DFT-r2SCAN gives an In atom (bonded to 5 O; to 6 O without the defect; 3.77 Å from the defect) at an O vacancy holding two H (charge +2; as one H on metal and a hydroxyl; the missing O was bonded to 2 In, 1 Ga and 1 Zn; nearest metals Ga at 1.9 Å, Zn at 2.1 Å, In at 2.3 Å, In at 2.5 Å and Zn at 3.3 Å) in amorphous InGaZnO4 (cooled at 3 K/ps) (remark: not checked against measurements; a learned potential made the glass; without the cell's charged background, about 0.2 eV higher per unit of positive charge; with the core hole its sign may differ) an In 1s BE shift (initial state only) vs. mean In BE of the defect-free film of 0.11 eV and an In 1s BE shift (initial state only, same atom, defective minus pristine) of 0.28 eV.